Computed values

| Formula | Case | Functional | Remark | Result |
|---|---|---|---|---|
| methylated amorphous SiO₂ with 2.8 Si-CH₃/nm² and 1.4 OH/nm² (model of SiOCH) | N,N-dimethylaniline adsorbed, 1.45 nm² cell | r2SCAN+rVV10 | one patch of a glass that a learned potential made; the slab may have a lower form | minimum N(molecule)–H(surface) distance 1.85 Å; net molecular charge in the adsorbed state (Bader partitioning) 0.07 e |
| gas-phase dissociative ionization e⁻ + BCl(NMe3) → BCl + NMe3⁺ + 2 e⁻ | - | CCSD(T)//ωB97X-D3(BJ) | not checked against measurements | 0 K thermochemical limit for the reaction 8.36 eV |